Compound	Space group	System	Functional	Result
MgLa₂SnO₆	R3̄	uniaxial strain ∥ [0001]: +2.4%	optPBE-vdW	cell volume per atom 13.5 Å³ per atom
cobalt phosphosulfide	Pmn2₁	uniaxial strain ∥ [100]: +2%	HSE06	d_max from P to its first coordination shell 2.244 Å; average transverse strain -0.384 %
TiClBr₃	Cc	-	r²SCAN+D3(BJ)	ρ_calc 3.742 g cm⁻³; average nearest-neighbour interatomic distance 2.350 Å; a-axis length 7.303 Å; b lattice parameter 14.90 Å; lattice constant c 6.256 Å; lattice parameter β (conventional cell) 122.7 degrees
Zn₅NiO₆	C2/m	shear strain of +4.5% between the [100] and [010] directions	HSE06	average nearest-neighbour interatomic distance 2.097 Å; shortest O–neighbor distance in the first coordination shell 2.093 Å; d_max from O to its first coordination shell 2.192 Å
AlB₄N₅	I4̄m2	uniaxial strain ∥ [110]: -1%	PBEsol	theoretical band gap Eg 2.97 eV
ZrSi₄C₂Ge₃	Imm2	-	r2SCAN	ρ_calc 4.373 g cm⁻³; average nearest-neighbour interatomic distance 2.061 Å; a-axis length 3.253 Å; b lattice parameter 19.10 Å; lattice constant c 5.445 Å; avg. NN distance at the Zr site (2 neighbors) 2.291 Å
TiAl3-type Pd₃In	I4/mmm	at p = 5 GPa	HSE06	theoretical band gap Eg 0.00 eV
Sc3InN4	P4/mmm	+0.5% uniaxial strain along [001]	MACE-MPA-0 (machine-learned potential)	cell volume per atom 11.9 Å³ per atom